With HISS, we obtain for the Al(Hf)–H(i) complex in monoclinic HfO2 (total spin moment of 1 μB in the +1 charge state and 0 μB in the 0 charge state) (remark: the same atoms are lower as another defect; the host also self-traps holes; such values missed their lab check) a vertical absorption energy for exciting a valence band electron to the defect at charge +1 of 2.37 eV.
With HSE06, we obtain for the S(Si)–V(Si) complex in Si-I (total spin moment of 0 μB in the 0 charge state and 1 μB in the -1 charge state) (remark: the spin is unsure; such energies were too low in their lab check) a Franck-Condon photoionization energy for electron release from charge -1 of 0.31 eV and a classical (Franck-Condon) emission energy for radiative hole capture at charge -1 of 0.83 eV.
Calculations on Ir(Si) in α-quartz SiO2 (space group No. 154) (spin state with total moment 1 μB for defect charge -2 and 2 μB for defect charge -3, metastable form of the defect at charge -2) with r²SCAN (remark: the spin is unsure; a lower electronic state was found; an unsure charge correction; such energies were too low in their lab check) yield a Franck-Condon photoionization energy for electron release from charge -3 of 2.00 eV and a classical (Franck-Condon) emission energy for radiative hole capture at charge -3 of 4.61 eV.
Calculations on Sn(Si) in beta-Si3N4 (total spin moment of 1 μB in the -1 charge state and 0 μB in the -2 charge state) with HISS (remark: one charge is never the lowest (negative U); it has rearranged away from the named sites; such values missed their lab check) yield a Franck-Condon photoionization energy for electron release from charge -2 of 4.05 eV and a classical (Franck-Condon) emission energy for radiative hole capture at charge -2 of 2.57 eV.
Calculations on Co(Zr) in monoclinic ZrO2 (total spin moment of 5 μB in the +2 charge state and 4 μB in the +1 charge state) with DD-r2SCAN (remark: the same atoms are lower as another defect; the spin is unsure; the host also self-traps holes; such values missed their lab check) yield a vertical absorption energy for exciting a valence band electron to the defect at charge +2 of 2.09 eV.
With HSE06, we obtain for Cu on Hf's site in HfZrO4 (space group Pc) (net spin 3 μB at charge +2 and 4 μB at charge +1, in a metastable form at charge +1) (remark: the same atoms are lower as another defect; one charge is never the lowest (negative U); the host also self-traps holes; such energies were too low in their lab check) a vertical absorption energy for exciting a valence band electron to the defect at charge +2 of 2.15 eV.
With DD-r2SCAN, we obtain for Co(i) in α-Al2O3 (space group No. 167) (total spin moment of 0 μB in the -1 charge state and 1 μB in the -2 charge state) (remark: a lower electronic state was found; such values missed their lab check) a Franck-Condon photoionization energy for electron release from charge -2 of 4.82 eV and a classical (Franck-Condon) emission energy for radiative hole capture at charge -2 of 5.33 eV.
With HSE06, we obtain for the F(C)–V(Si) complex in 4H-SiC (C at the h site, Si at the k site, total moment 0 μB for q = -1 and 1 μB for q = -2, metastable geometry for q = -2) (remark: such energies were too low in their lab check) a Franck-Condon photoionization energy for electron release from charge -2 of 1.07 eV and a classical (Franck-Condon) emission energy for radiative hole capture at charge -2 of 2.07 eV.